According to LAK, a neutral N interstitial in TaW2 in I4/mmm (27-atom cell) has a D(E) averaged from about 0.4 eV below to about 0.4 eV above E_F of 0.323 states/eV per atom. According to LDA+U+SOC, NdRhSi3 in No. 107 has a D(E) averaged from about 0.4 eV below to about 0.4 eV above E_F of 0.316 states/eV per atom, a largest atomic spin magnetic moment of 2.819 μ_B and a magnitude of the largest atomic orbital magnetic moment of 3.378 μ_B. According to HSE06, GdTi15C16 in Im-3m has a D(E) averaged from about 0.4 eV below to about 0.4 eV above E_F of 0.119 states/eV per atom, a spin polarization around the Fermi energy of 1.60 % and a largest atomic spin magnetic moment of 6.881 μ_B. According to HSE06, Au incorporated on the Rh sublattice (Au_{Rh}) in V6RhGa in No. 200 (1 in every 4 substituted) has a D(E) averaged from about 0.4 eV below to about 0.4 eV above E_F of 0.728 states/eV per atom.